{"compound": "monoclinic ordered Mg0.125Zn0.875O", "space_group": "Cm", "system": "F replacing O (F_{O}), 2a (0.78, 0, 0.67), allowed μi giving the lowest defect ΔHf", "method": "r2SCAN with HSE06 band edges", "formation energy with Fermi level at valence band top (charge +1) [eV]": -1.67, "formation energy with Fermi level at valence band top (charge 0) [eV]": 1.10}
{"compound": "triclinic C18H10CuN4O4", "space_group": "P-1", "system": "(01-2) face, terminated by H (out of OH2) over H, C, OH (out of OH2) and NH", "method": "r2SCAN+rVV10", "moment within spheres of topmost atoms (Cu) [μB]": 0.60}